DFT results

## monoclinic La3NOS2 (C2/m), +1.5% shear strain between [100] and [010]
DFT-PBEsol results
lowest zone-center optical phonon frequency (negative if imaginary): 62.71 cm⁻¹
average electronic part of the relative permittivity: 6.353
directionally averaged long-wavelength refractive index: 2.521